- BaZr2As2O [P4/mmm]: r2SCAN imaginary part of the interband dielectric function at 3 eV 9.7, imaginary part of the interband dielectric function at 5 eV 8.3